HISS predicts that In_Hf defect near the interface between amorphous HfO2 and the amorphous InGa3Zn2O8 beneath it (z = 5.7 Å into a-HfO2 (z = 0 at interface 1), bonding neighbors: 7 O) (remark: one site in one model; involves a charge at which the stack's own anions bond to each other; the same calculation in HSE06 missed its lab check) has a trap energy ET − EV for the +1/-1 transition, with respect to the a-InGa3Zn2O8 valence band of 2.18 eV.
HISS predicts that N_O with added H near the a-Al2O3/a-InGa3Zn2O8 interface (in the amorphous InGa3Zn2O8, 6.3 Å away from interface 1) (remark: one site in one model; the passivant doesn't stay bonded at the defect; includes a wider rearrangement of the stack; an unsure charge correction; the same calculation in HSE06 missed its lab check) has a trap energy ET − EV for the +6/+5 transition, with respect to the a-InGa3Zn2O8 valence band of 2.09 eV.